First-principles data

r2SCAN meta-GGA gives Ge₇SbSi₁₆ (space group P-3m1) (dopants far apart) an E(pair) − E(isolated defects) of 0.121 eV. r2SCAN meta-GGA predicts that a substitutional Ga impurity at the Al site (GaAl) (5-fold site) in LaAl₃Si (space group I4mm) (1-in-15 replacement) has a substitution energy E_sub of -0.44 eV. r2SCAN meta-GGA predicts that GdPd2Ga2Si (space group Cmmm) has a near-Fermi-level density of states (DOS, window half-width ≈ 0.4 eV) of 0.278 states/eV per atom, a spin polarization near EF of -3.16 %, a modulus of rigidity (Hill average) of 63.12 GPa, a Young's modulus E in the Hill approximation of 163.0 GPa, a highest Γ-point phonon frequency of the simulation cell of 333.7 cm^-1 and a maximum local spin moment of 7.108 μ_B. r2SCAN meta-GGA predicts that ZrNbSi₂Bi₂ (space group P4mm) has a near-Fermi-level density of states (DOS, window half-width ≈ 0.4 eV) of 0.353 states/eV per atom.